crystal & space group & method & result \\
\hline
Ba3SrAu4 & Im-3m & DFT (r2SCAN) & 5d-projected local density of states at the Fermi level per eV per barium atom 0.99; 4d-projected local density of states at the Fermi level per eV per strontium atom 0.92; 5d-projected local density of states at the Fermi level per eV per gold atom 0.053 \\
tetragonal NbMoIr$_2$ & P4/mmm, tetragonal & DFT (r2SCAN) & 4d-projected local density of states at the Fermi level per eV per niobium atom 0.62; 4d-projected local density of states at the Fermi level per eV per molybdenum atom 1.02; 5d-projected local density of states at the Fermi level per eV per iridium atom 0.47 \\
hexagonal TaCuAu & P$\bar{6}$m2, hexagonal & DFT (r2SCAN) & 5d-projected local density of states at the Fermi level per eV per tantalum atom 0.61; 3d-projected local density of states at the Fermi level per eV per copper atom 0.064; 5d-projected local density of states at the Fermi level per eV per gold atom 0.061 \\
Zr4Ni & P-1 & DFT (r2SCAN) & 4d-projected local density of states at the Fermi level per eV per zirconium atom 0.97; 3d-projected local density of states at the Fermi level per eV per nickel atom 0.43 \\